Relaxed structures from a DFT study of Ni on Ga's site at the As core of the Frank partial of vacancy type in GaAs (F-43m)

They can include metastable forms and reference structures, such as a clean host or a free molecule. Learned potentials proposed many of the starting structures, and made any amorphous part.

The host after the guest has left (308 As and 308 Ga atoms), relaxed in r2SCAN:
616
Lattice="21.3215 -21.2769 -1.8854 20.0624 21.2769 1.9412 0 0 16.0337" pbc="T T T"
Ga 10.275 -3.603 -0.066
As 26.282 -8.575 0.045
Ga 28.532 -7.613 0.025
Ga 7.858 -6.615 0.045
As 21.713 -5.303 0.044
As 28.512 -5.205 0.029
As 14.843 -4.923 0.049
Ga 24.013 -4.536 0.043
Ga 17.199 -4.328 0.041
As 7.909 -4.143 0.035
Ga 30.56 -3.887 0.046
Ga 3.346 -2.949 0.033
As 24.115 -2.102 0.034
As 17.269 -1.912 0.044
Ga 29.555 -1.699 0.035
Ga 19.584 -1.167 0.041
Ga 26.378 -1.218 0.026
As 3.489 -0.465 0.043
As 19.089 -18.34 0.094
Ga 21.472 -17.574 0.097
As 21.563 -15.111 0.079
Ga 23.917 -14.328 0.074
Ga 16.934 -14.093 0.08
As 23.954 -11.866 0.061
As 16.992 -11.627 0.069
Ga 26.272 -11.032 0.051
Ga 19.338 -10.942 0.067
Ga 12.425 -10.383 0.076
As 19.376 -8.493 0.056
As 12.442 -7.926 0.08
Ga 21.698 -7.748 0.054
As 33.073 -7.501 0.062
Ga 14.809 -7.362 0.055
Ga 35.267 -6.287 0.073
As 35.277 -3.753 0.064
Ga 37.631 -2.859 0.066
As 37.703 -0.36 0.055
As 12.826 1.597 0.403
Ga 9.488 7.413 1.94
As 9.557 9.914 1.941
Ga 29.678 -10.625 2.035
As 29.755 -8.162 2.043
As 25.155 -5.309 2.044
As 18.301 -5.179 2.05
As 11.326 -4.44 2.045
Ga 20.616 -4.447 2.049
Ga 27.415 -4.384 2.034
As 4.511 -3.807 2.036
Ga 6.902 -3.114 2.044
As 20.705 -2.011 2.04
As 27.74 -1.953 2.034
As 13.713 -1.636 2.04
Ga 23.012 -1.24 2.041
Ga 16.117 -1.064 2.029
As 7.189 -0.584 2.041
As 34.064 -0.308 2.046
Ga 4.802 0.339 2.019
Ga 31.878 0.998 2.032
As 23.013 1.187 2.034
As 16.364 1.316 1.999
Ga 25.318 1.963 2.031
Ga 18.61 2.104 2.019
As 4.921 2.835 2.008
As 32.152 3.484 2.023
Ga 7.303 3.655 2.036
Ga 34.534 4.039 2.026
As 25.311 4.371 2.023
As 18.565 4.53 2.028
Ga 27.653 4.943 2.02
Ga 20.846 5.315 2.021
As 7.295 6.194 1.971
As 34.641 6.528 2.015
As 27.723 7.378 2.008
As 13.994 7.54 2.002
As 20.846 7.753 1.999
Ga 30.1 7.883 2.01
Ga 16.255 8.521 1.997
Ga 23.159 8.494 2.002
As 30.119 10.342 2
As 23.184 10.937 1.99
As 16.272 10.976 1.979
Ga 11.681 11.273 1.962
Ga 25.522 11.622 1.993
Ga 18.582 11.843 1.981
As 25.557 14.07 1.981
As 18.62 14.304 1.969
Ga 20.961 15.101 1.975
As 21.036 17.563 1.965
As 22.653 -18.399 2.108
Ga 17.924 -17.486 2.098
As 25.085 -15.132 2.086
As 18.048 -15.006 2.083
Ga 20.408 -14.271 2.084
Ga 27.42 -14.268 2.083
As 20.469 -11.808 2.071
As 27.455 -11.771 2.065
As 13.54 -11.319 2.069
Ga 22.805 -11.038 2.068
Ga 15.893 -10.703 2.071
As 22.838 -8.58 2.057
As 15.92 -8.251 2.063
Ga 25.148 -7.759 2.052
Ga 18.27 -7.615 2.059
As 8.96 -7.536 2.054
Ga 11.311 -6.931 2.054
Ga 31.891 -6.799 2.057
As 31.891 -4.286 2.051
Ga 13.73 -4.054 2.063
Ga 34.053 -2.944 2.058
Ga 38.942 0.455 2.056
Ga 14.033 5.125 2.079
As 11.889 3.863 2.309
As 12.868 1.616 2.918
Ga 15.102 2.112 3.895
As 12.445 -7.912 4.035
Ga 28.516 -7.583 4.05
As 28.503 -5.184 4.046
Ga 3.347 -2.939 4.03
As 24.12 -2.106 4.047
As 17.261 -1.897 4.027
Ga 29.556 -1.697 4.019
Ga 19.577 -1.16 4.032
Ga 26.386 -1.226 4.05
As 3.496 -0.455 4.004
Ga 1.151 0.404 3.999
As 30.542 0.504 4.041
Ga 35.355 0.516 4.041
As 26.417 1.156 4.045
Ga 21.891 2.028 4.04
As 35.607 3.051 4.035
Ga 3.714 3.67 4.003
As 28.74 4.131 4.043
As 21.931 4.462 4.033
Ga 31.125 4.493 4.039
Ga 24.234 5.206 4.043
Ga 17.453 5.341 4.036
As 10.644 6.82 3.992
As 31.206 6.953 4.02
Ga 33.569 7.495 4.021
As 24.274 7.637 4.006
As 17.43 7.771 4
Ga 12.785 8.145 4.011
Ga 26.612 8.296 3.991
Ga 19.726 8.59 4.003
As 12.857 10.619 3.978
As 26.641 10.732 3.99
As 19.742 11.037 3.988
Ga 29.015 11.277 4.002
Ga 15.089 11.725 3.981
Ga 22.069 11.809 3.99
As 15.132 14.216 3.966
As 22.118 14.266 3.98
Ga 24.472 14.993 3.986
Ga 17.448 15.114 3.97
As 17.492 17.588 3.958
Ga 19.86 18.398 3.963
As 19.96 20.877 3.952
As 19.089 -18.341 4.107
Ga 21.471 -17.576 4.114
As 21.559 -15.113 4.095
Ga 23.91 -14.331 4.096
Ga 16.934 -14.099 4.085
As 23.949 -11.867 4.078
As 16.994 -11.632 4.072
Ga 26.263 -11.025 4.074
Ga 19.341 -10.944 4.074
Ga 12.432 -10.37 4.057
As 26.279 -8.569 4.062
As 19.381 -8.495 4.062
Ga 21.704 -7.75 4.061
As 33.066 -7.465 4.071
Ga 14.81 -7.351 4.068
Ga 7.862 -6.6 4.058
Ga 35.267 -6.271 4.076
As 21.719 -5.305 4.051
As 14.843 -4.909 4.068
Ga 24.021 -4.539 4.051
Ga 17.199 -4.314 4.052
As 7.91 -4.118 4.062
Ga 30.561 -3.883 4.054
As 35.276 -3.741 4.063
Ga 10.277 -3.578 4.145
Ga 37.631 -2.853 4.072
Ga 12.645 -0.607 4.078
As 37.704 -0.355 4.059
Ga 8.287 0.286 4.148
As 19.597 1.27 4.067
As 8.512 2.879 4.07
As 15.199 4.496 4.088
Ga 10.672 4.325 4.345
As 10.338 -1.13 4.796
Ga 28.627 1.839 4.799
Ga 9.43 7.557 5.936
As 9.513 10.027 5.947
As 4.475 -3.818 6.041
As 20.678 -2.021 6.044
As 13.847 -1.501 6.05
Ga 22.991 -1.253 6.047
Ga 16.212 -1.022 6.041
Ga 4.654 0.373 6.035
Ga 31.939 0.877 6.043
As 22.968 1.174 6.04
As 16.064 1.375 6.05
Ga 25.244 1.921 6.038
Ga 18.4 2.116 6.04
As 4.894 2.857 6.023
As 32.15 3.421 6.032
Ga 34.521 4.029 6.038
As 25.353 4.352 6.028
Ga 27.679 5.077 6.025
Ga 20.824 5.302 6.038
As 7.281 6.237 5.984
As 34.64 6.519 6.028
As 13.996 7.495 5.998
As 27.709 7.475 6.015
As 20.856 7.744 6.003
Ga 30.104 7.903 6.017
Ga 16.244 8.505 5.999
Ga 23.168 8.496 6.007
As 30.128 10.358 6.008
As 23.188 10.939 5.996
As 16.273 10.967 5.984
Ga 11.668 11.321 5.965
Ga 25.532 11.61 6
Ga 18.581 11.842 5.988
As 25.565 14.067 5.992
As 18.62 14.305 5.976
Ga 20.962 15.104 5.98
As 21.038 17.567 5.968
As 22.657 -18.398 6.128
Ga 17.921 -17.486 6.107
As 25.089 -15.13 6.112
As 18.045 -15.006 6.093
Ga 20.403 -14.271 6.096
Ga 27.429 -14.27 6.113
As 20.469 -11.808 6.081
As 27.453 -11.768 6.089
As 13.53 -11.299 6.074
Ga 22.803 -11.036 6.081
Ga 15.892 -10.718 6.073
Ga 29.658 -10.587 6.065
As 22.84 -8.578 6.068
As 15.923 -8.272 6.058
As 29.746 -8.131 6.066
Ga 25.149 -7.755 6.069
Ga 18.269 -7.621 6.063
As 8.971 -7.545 6.058
Ga 11.354 -7.054 6.061
Ga 31.886 -6.778 6.073
As 25.159 -5.306 6.058
As 18.299 -5.187 6.052
As 11.406 -4.617 6.054
Ga 20.613 -4.455 6.053
Ga 27.421 -4.383 6.061
As 31.887 -4.267 6.067
Ga 13.74 -3.961 6.052
Ga 6.84 -3.104 6.051
Ga 34.068 -2.954 6.069
As 27.765 -1.953 6.052
As 6.935 -0.554 6.056
As 34.127 -0.337 6.056
Ga 38.95 0.454 6.065
Ga 7.285 3.691 6.051
As 18.528 4.538 6.059
Ga 13.891 5.055 6.076
As 11.992 3.518 6.206
As 10.376 -1.14 7.325
Ga 28.63 1.841 7.271
As 10.651 6.914 7.901
Ga 14.81 -7.371 8.049
As 14.846 -4.935 8.028
As 7.91 -4.134 8.034
Ga 10.272 -3.578 7.959
Ga 3.347 -2.94 8.048
As 24.124 -2.105 8.047
Ga 26.387 -1.221 8.042
Ga 8.324 0.271 7.957
Ga 1.148 0.406 8.04
As 30.54 0.506 8.042
As 26.422 1.159 8.03
As 19.585 1.262 8.013
Ga 21.882 2.024 8.036
As 8.566 2.877 8.033
As 35.606 3.047 8.043
Ga 3.722 3.671 8.029
As 28.74 4.137 8.012
As 21.937 4.458 8.034
Ga 31.126 4.494 8.02
Ga 24.238 5.204 8.013
As 31.206 6.954 8.02
Ga 33.565 7.509 8.025
As 24.27 7.635 8.016
As 17.446 7.775 7.996
Ga 12.801 8.196 7.973
Ga 26.608 8.292 8.035
Ga 19.739 8.587 8
As 12.863 10.658 7.966
As 26.637 10.727 8.015
As 19.745 11.036 7.992
Ga 29.008 11.273 8.01
Ga 15.1 11.747 7.979
Ga 22.07 11.806 7.997
As 15.135 14.236 7.969
As 22.111 14.262 7.986
Ga 24.461 14.985 7.989
Ga 17.454 15.125 7.976
As 17.498 17.599 7.965
Ga 19.87 18.407 7.971
As 19.986 20.885 7.96
As 19.085 -18.34 8.117
Ga 21.466 -17.574 8.124
As 21.556 -15.111 8.106
Ga 23.908 -14.325 8.109
Ga 16.934 -14.096 8.095
As 23.948 -11.863 8.092
As 16.994 -11.632 8.08
Ga 26.263 -11.021 8.092
Ga 19.339 -10.945 8.081
Ga 12.424 -10.382 8.087
As 26.279 -8.566 8.08
As 19.38 -8.496 8.067
As 12.441 -7.924 8.089
Ga 21.702 -7.75 8.069
Ga 28.524 -7.595 8.089
As 33.066 -7.465 8.078
Ga 7.86 -6.609 8.054
Ga 35.269 -6.27 8.088
As 21.719 -5.306 8.057
As 28.507 -5.191 8.076
Ga 24.02 -4.538 8.06
Ga 17.197 -4.324 8.052
Ga 30.561 -3.884 8.08
As 35.277 -3.741 8.081
Ga 37.633 -2.853 8.082
As 17.258 -1.907 8.056
Ga 29.558 -1.696 8.062
Ga 19.574 -1.167 8.054
Ga 12.719 -0.6 8.055
As 3.489 -0.455 8.059
As 37.705 -0.356 8.072
Ga 35.356 0.513 8.069
Ga 10.746 4.401 8.111
As 15.119 4.5 8.103
Ga 17.391 5.344 8.063
Ga 14.977 2.099 8.168
As 12.619 1.719 8.831
Ga 9.46 7.569 9.888
Ga 13.736 -4.123 10.044
As 4.5 -3.821 10.049
Ga 6.888 -3.145 10.043
As 20.712 -2.018 10.042
As 13.728 -1.732 10.019
Ga 23.016 -1.243 10.05
As 7.162 -0.631 10.024
Ga 4.8 0.335 10.039
As 23.021 1.184 10.034
As 16.286 1.303 10.036
Ga 25.323 1.964 10.039
Ga 18.55 2.096 10.039
As 4.95 2.834 10.032
As 32.152 3.484 10.04
Ga 7.357 3.63 10.033
Ga 34.534 4.037 10.044
As 25.314 4.371 10.036
As 18.551 4.524 10.041
Ga 27.655 4.943 10.036
Ga 20.837 5.31 10.034
As 7.332 6.203 9.993
As 34.64 6.526 10.031
As 27.722 7.378 10.024
As 14.083 7.649 9.965
As 20.845 7.749 10.017
Ga 30.099 7.883 10.026
Ga 23.159 8.492 10.018
Ga 16.329 8.578 9.993
As 9.518 10.029 9.953
As 30.119 10.342 10.015
As 23.184 10.936 10.005
As 16.301 11.02 9.986
Ga 11.676 11.323 9.964
Ga 25.523 11.623 10.008
Ga 18.606 11.866 9.993
As 25.559 14.073 9.995
As 18.632 14.323 9.983
Ga 20.971 15.112 9.989
As 21.04 17.572 9.98
As 22.663 -18.402 10.126
Ga 17.919 -17.486 10.118
As 25.102 -15.14 10.108
As 18.042 -15.006 10.104
Ga 20.4 -14.27 10.106
Ga 27.448 -14.284 10.095
As 20.464 -11.807 10.091
As 27.462 -11.785 10.095
As 13.539 -11.322 10.081
Ga 22.797 -11.034 10.092
Ga 15.893 -10.712 10.079
Ga 29.695 -10.66 10.11
As 22.833 -8.577 10.079
As 15.922 -8.264 10.061
As 29.763 -8.188 10.096
Ga 25.141 -7.753 10.08
Ga 18.27 -7.624 10.068
As 8.952 -7.545 10.065
Ga 11.303 -6.948 10.066
Ga 31.894 -6.808 10.094
As 25.152 -5.304 10.07
As 18.306 -5.19 10.052
As 11.322 -4.464 10.057
Ga 20.618 -4.453 10.057
Ga 27.411 -4.376 10.075
As 31.893 -4.293 10.082
Ga 34.054 -2.947 10.081
As 27.74 -1.948 10.065
Ga 16.105 -1.086 10.051
As 34.065 -0.31 10.065
Ga 38.941 0.455 10.076
Ga 31.879 0.998 10.051
Ga 14.002 5.255 10.126
As 11.575 4.757 10.518
As 12.766 1.497 11.31
As 10.842 6.845 11.751
As 12.444 -7.927 12.047
Ga 3.345 -2.951 12.046
As 17.287 -1.927 12.021
Ga 29.556 -1.7 12.044
Ga 19.594 -1.173 12.036
As 3.493 -0.468 12.019
Ga 1.152 0.401 12.019
As 19.622 1.256 12.046
Ga 21.908 2.026 12.035
Ga 15.075 2.114 11.959
As 8.537 2.617 12.05
Ga 3.732 3.66 12.021
As 21.936 4.46 12.04
Ga 17.451 5.345 12.046
As 31.204 6.952 12.036
Ga 33.566 7.494 12.036
As 24.269 7.636 12.024
As 17.434 7.777 12.017
Ga 12.885 8.254 11.955
Ga 26.608 8.293 12.008
Ga 19.73 8.589 12.024
As 12.882 10.69 11.973
As 26.636 10.727 12.006
As 19.742 11.037 12.004
Ga 29.009 11.27 12.016
Ga 15.12 11.758 11.991
Ga 22.068 11.805 12.008
As 15.142 14.238 11.979
As 22.114 14.262 11.996
Ga 24.466 14.983 12.002
Ga 17.458 15.125 11.986
As 17.496 17.596 11.975
Ga 19.864 18.402 11.981
As 19.96 20.879 11.971
As 19.089 -18.342 12.123
Ga 21.473 -17.579 12.127
As 21.561 -15.115 12.11
Ga 23.914 -14.333 12.107
Ga 16.928 -14.096 12.103
As 23.948 -11.869 12.095
As 16.987 -11.629 12.091
Ga 26.264 -11.031 12.092
Ga 19.333 -10.943 12.092
Ga 12.428 -10.38 12.071
As 26.277 -8.573 12.083
As 19.373 -8.495 12.079
Ga 21.695 -7.748 12.079
Ga 28.521 -7.6 12.088
As 33.076 -7.504 12.093
Ga 14.817 -7.389 12.073
Ga 7.851 -6.62 12.072
Ga 35.27 -6.285 12.098
As 21.712 -5.304 12.068
As 28.506 -5.196 12.078
As 14.859 -4.964 12.054
Ga 24.012 -4.536 12.07
Ga 17.206 -4.341 12.056
As 7.897 -4.148 12.07
Ga 30.56 -3.888 12.083
As 35.278 -3.751 12.082
Ga 37.632 -2.857 12.091
As 24.115 -2.103 12.064
Ga 26.378 -1.219 12.067
Ga 12.705 -0.8 12.053
As 37.702 -0.358 12.078
Ga 8.236 0.116 12.148
As 30.543 0.501 12.059
Ga 35.353 0.513 12.061
As 26.417 1.161 12.057
As 35.603 3.049 12.054
As 28.739 4.129 12.06
As 15.19 4.5 12.077
Ga 31.124 4.492 12.057
Ga 24.237 5.206 12.054
Ga 10.27 -3.635 12.166
Ga 11.017 3.062 12.165
As 10.356 -1.214 12.792
Ga 28.628 1.837 12.816
Ga 9.591 7.227 13.942
As 9.613 9.8 13.927
Ga 29.732 -10.725 14.05
As 13.913 -1.646 13.999
Ga 16.253 -1.065 14.035
Ga 4.659 0.342 14.049
As 22.975 1.175 14.045
As 16.177 1.334 14.004
Ga 25.247 1.925 14.049
Ga 18.481 2.105 14.025
As 4.935 2.824 14.022
As 32.148 3.42 14.05
Ga 7.359 3.597 14.034
As 25.351 4.354 14.043
Ga 27.677 5.075 14.042
Ga 20.838 5.301 14.046
As 7.333 6.137 13.962
As 34.636 6.52 14.045
As 13.984 7.5 13.987
As 27.707 7.473 14.032
As 20.849 7.743 14.028
Ga 30.101 7.9 14.034
Ga 16.239 8.503 14.017
Ga 23.162 8.493 14.028
As 30.124 10.354 14.024
As 23.181 10.933 14.015
As 16.273 10.966 13.999
Ga 11.685 11.265 13.99
Ga 25.525 11.6 14.018
Ga 18.58 11.84 14.005
As 25.555 14.053 14.009
As 18.619 14.303 13.993
Ga 20.96 15.099 13.996
As 21.035 17.562 13.985
As 22.666 -18.402 14.133
Ga 17.921 -17.485 14.122
As 25.109 -15.142 14.106
As 18.044 -15.004 14.109
Ga 20.402 -14.27 14.109
Ga 27.462 -14.3 14.091
As 20.464 -11.806 14.097
As 27.474 -11.8 14.081
As 13.528 -11.3 14.092
Ga 22.798 -11.034 14.095
Ga 15.888 -10.715 14.097
As 22.832 -8.576 14.084
As 15.917 -8.269 14.088
As 29.779 -8.234 14.062
Ga 25.141 -7.754 14.082
As 8.964 -7.554 14.077
Ga 18.264 -7.625 14.083
Ga 11.351 -7.083 14.079
Ga 31.893 -6.818 14.089
As 25.151 -5.303 14.074
As 18.296 -5.192 14.071
As 11.413 -4.659 14.072
Ga 20.609 -4.456 14.072
Ga 27.411 -4.374 14.073
As 31.895 -4.297 14.083
Ga 13.766 -4.065 14.05
As 4.462 -3.841 14.059
Ga 6.831 -3.16 14.075
Ga 34.068 -2.966 14.087
As 20.68 -2.023 14.061
As 27.754 -1.946 14.067
Ga 22.989 -1.251 14.063
As 6.923 -0.635 14.091
As 34.124 -0.343 14.074
Ga 38.949 0.452 14.082
Ga 31.939 0.876 14.061
Ga 34.518 4.029 14.055
As 18.549 4.531 14.056
Ga 13.93 5.052 14.074
As 12.133 3.386 14.273
As 10.402 -1.19 15.315
Ga 28.625 1.84 15.289
Ga 12.796 -0.746 15.948
Ga 8.331 0.208 15.969
As 26.414 1.163 16.049
As 19.624 1.261 16.023
Ga 3.737 3.659 16.021
As 28.737 4.135 16.03
Ga 31.123 4.493 16.037
Ga 24.239 5.204 16.032
As 10.738 6.657 16.021
As 31.204 6.954 16.038
Ga 33.563 7.509 16.043
As 24.269 7.634 16.035
As 17.424 7.776 16.026
Ga 12.809 8.114 16.004
Ga 19.722 8.588 16.026
As 12.865 10.596 15.997
As 26.633 10.722 16.033
As 19.736 11.033 16.013
Ga 29.003 11.266 16.028
Ga 15.092 11.721 16.001
Ga 22.062 11.799 16.017
As 15.133 14.215 15.99
As 22.101 14.252 16.005
Ga 24.451 14.968 16.007
Ga 17.451 15.115 15.995
As 17.496 17.59 15.984
Ga 19.869 18.4 15.989
As 19.984 20.879 15.978
Ga 1.149 0.401 16.055
As 30.538 0.504 16.058
Ga 35.355 0.512 16.084
Ga 21.91 2.025 16.051
Ga 15.168 2.08 16.081
As 8.524 2.796 16.076
As 35.606 3.047 16.059
Ga 10.746 4.081 16.12
As 15.192 4.488 16.079
As 21.94 4.459 16.05
Ga 17.44 5.349 16.064
Ga 26.607 8.289 16.053
